Simulation summary

- hydrogen-passivated (2×1) reconstruction of the silicon (001) surface, outside the reaction site, reaction AsH3(g) → AsH2* + H* (dissociative adsorption) at the two atoms of one dimer (bare Si and bare Si), 2.36 nm² supercell: transition-state theory on HSE06-D3(BJ)//r²SCAN+rVV10 with a CCSD(T) cluster correction (remark: r2SCAN+rVV10 missed its lab check on barriers) log10 of the reaction rate per free site in s⁻¹ from the gas at 1 Torr and 400 °C 3.3, log10 of the reaction rate per free site in s⁻¹ from the gas at 1 Torr and 600 °C 3.2, log10 of the reaction rate per free site in s⁻¹ from the gas at 1 Torr and 800 °C 3.1, log10 of the reaction rate per free site in s⁻¹ from the gas at 1 Torr and 1000 °C 3.1, log10 k_ads→TS (k in s⁻¹) at 400 °C 8.3, log10 k_ads→TS (k in s⁻¹) at 600 °C 9.3
- a-SiO2 with 4.1 OH/nm², reaction O-H* + SiH2I2 → O-SiH2I* + HI (first ligand exchange), 1.45 nm² supercell: transition-state theory on rev-vdW-DF2//r²SCAN+rVV10 (remark: r2SCAN+rVV10 missed its lab check on barriers; one patch of a glass that a learned potential made) log10 of the reaction rate per free site in s⁻¹ from the gas at 1 Torr and 100 °C -4.4, log10 of the reaction rate per free site in s⁻¹ from the gas at 1 Torr and 200 °C -3.5, log10 of the reaction rate per free site in s⁻¹ from the gas at 1 Torr and 300 °C -3.0, log10 of the reaction rate per free site in s⁻¹ from the gas at 1 Torr and 400 °C -2.6, log10 k_ads→TS (k in s⁻¹) at 100 °C -0.6, log10 k_ads→TS (k in s⁻¹) at 200 °C 2.0
- a-HfO2 with 6.7 OH/nm², reaction O-HfCl3* + H2O → O-HfCl2(OH)* + HCl (co-reactant's ligand exchange; following O-H* + HfCl4 → O-HfCl3* + HCl; the grafted Hf is bonded to one O and one OH of the surface), 1.19 nm² supercell: transition-state theory on r²SCAN+rVV10 (remark: this method missed its lab check on barriers; one patch of a glass that a learned potential made; the barrier may be largely the molecule's release from another site; the products lie above the transition state) log10 of the reaction rate per free site in s⁻¹ from the gas at 1 Torr and 200 °C 1.6, log10 of the reaction rate per free site in s⁻¹ from the gas at 1 Torr and 300 °C 1.7, log10 of the reaction rate per free site in s⁻¹ from the gas at 1 Torr and 400 °C 1.8, log10 k_ads→TS (k in s⁻¹) at 100 °C 0.3, log10 k_ads→TS (k in s⁻¹) at 200 °C 2.9, log10 k_ads→TS (k in s⁻¹) at 300 °C 4.5
- slab of Ge(110) whose top-layer atoms are each capped with one H, etch step (*Ge)(*GeH)2GeH + H2O(g) → (*Ge)(*GeH)GeH(OH) + *GeH2 (H2O breaking the Ge-Ge chain bond), cell area 1.36 nm²: transition-state theory on r²SCAN+rVV10 (remark: this method missed its lab check on barriers) log10 of the reaction rate per free site in s⁻¹ from the gas phase at 1 Torr and 25 °C -24.8, log10 of the reaction rate per free site in s⁻¹ from the gas phase at 1 Torr and 250 °C -13.1, log10 of the reaction rate per free site in s⁻¹ from the gas phase at 1 Torr and 600 °C -6.7, log10 of the elementary-step rate constant in s⁻¹ from the adsorbed state at T = 25 °C -18.4